Calculations on the (110) surface plane of Pt<sub>3</sub>Pd<sub>2</sub> in I4/mmm, #139 (film thickness 3.9 Å) with N12 yield a work function of 5.2 eV.
Calculations on the (100) surface plane of Sc<sub>2</sub>Ti<sub>2</sub>Sn<sub>2</sub>O in I4/mmm, #139 (film thickness 8.2 Å) with GGA-PBEsol yield a work function of 3.6 eV.
Calculations on the (311) surface plane of Mn<sub>3</sub>Ge in Pm-3m, #221 (film thickness 4.3 Å) with r2SCAN meta-GGA (remark: doubtful: this method may have relaxed the cell to another structure than the given one) yield a work function of 4.0 eV.
With GGA-PBEsol, we obtain for the (0001) surface plane of Pt<sub>7</sub>Au<sub>2</sub> in P-31m, #162 (film thickness 20.6 Å) a work function of 5.8 eV.
With MS-PBEl, we obtain for a (010)-cut slab of K<sub>2</sub>N<sub>2</sub>Cl (approximately 8 Å thick, indexed in the ordered unit cell, with Cs on the outermost K sites) a work function of 1.1 eV.
With HSE12s+SOC, we obtain for the (0001) surface plane of RuPt<sub>2</sub>Al<sub>4</sub> in R-3m, #166 (film thickness 13.7 Å) a work function of 4.8 eV.
Calculations on the (100) surface of SrInP in Pnma (7.4 Å film) with r2SCAN meta-GGA yield a work function of 3.7 eV.
Calculations on the (100) surface plane of Pt<sub>2</sub>ZnGa<sub>2</sub> in P4/mbm, #127 (film thickness 13.9 Å) with r²SCAN+SOC yield a work function of 4.9 eV.